Calculated properties

Mg2CdZnO4 (#8), (010) surface, 8.3 Å thick by HISS => theoretical minimum vertical band gap 3.911 eV
SrMo2Si2C (#123), neutral Mo(i) defect, 24-atom host supercell by HSE => density of states within about 0.4 eV of the Fermi energy 0.314 states/eV per atom
La2AuGe (#123), (110) surface, 10.3 Å thick by r²SCAN => mean distance to the closest neighbouring atom 3.110 Å, film thickness measured between the outermost atomic centers 8.467 Å, minimum nearest-neighbour distance 3.071 Å
NiAsO4 (I41md) by GGA-PBEsol => maximum local spin moment 0.760 Bohr magnetons
TiNbO4 (#109), (110) surface, 4.7 Å thick by HSE (remark: doubtful: it includes the strain energy of another functional's geometry) => γ_surf 0.89 J m⁻²
Ba2CoTaO6 (#225), Hf(Ta) defect, on 1 of 4 sublattice sites by GGA-PBEsol => substitutional energy -0.08 eV
ZnGa2O4 (#141), Pd(Ga) defect, on 1 of 8 sublattice sites by HSE (remark: doubtful: it includes the strain energy of another functional's geometry) => substitutional energy 4.55 eV
Y2ScInN4 (#65), neutral V(N) defect (next to 1 In, 1 Sc and 4 Y), relative to the pure elements, supercell of 32 atoms by SCAN+rVV10 (remark: doubtful: it includes the strain energy of another functional's geometry) => formation energy 3.62 eV